Simulation summary

Task: estimate the DFT (PBEsol) result for Fe2CoPdB2 in #8.
Answer: mean distance from the Pd site to its 15 nearest neighbours 2.539 Å